| formula | space group | method | energy of mixing from GaAlAs2 and GaAlP2 in the Pmc21 structure [meV/atom] |
|---|---|---|---|
| ordered Ga0.5Al0.5As0.5P0.5 | Pmc21 | GGA-PBEsol | 2.961 |
| ordered Ga0.5Al0.5As0.75P0.25 | Pm | MACE-MPA-0 (machine-learned potential) | 2.109 |
| Ga2Al2AsP3 | Pm | DFT-LDA | 3.662 |